Simulation summary

Co6V2MnGe3 [Immm]; r2SCAN meta-GGA; crystallographic density Dx 8.606 g cm⁻³; nearest-neighbor distance averaged over all atoms 2.458 Å; a-axis length 4.060 Å; b lattice parameter 5.684 Å; lattice parameter c 12.18 Å; mean Mn–neighbor distance (8 nearest neighbors) 2.511 Å